{"formula": "Hf4GaSnN2", "sg": "P-6m2, #187", "case": "Hf-site Zr (site 2 of 2), on 1 of 16 sublattice sites", "xc": "HSE06", "remark": "doubtful", "density of states N(E) averaged over approximately EF ± 0.4 eV [states/eV per atom]": 0.289}
{"formula": "Nb12MoAl3", "sg": "Pmmm", "case": "neutral Nb vacancy (site 1 of 5), 32-atom cell", "xc": "r2SCAN+D3(BJ)-ATM", "density of states N(E) averaged over approximately EF ± 0.4 eV [states/eV per atom]": 0.979}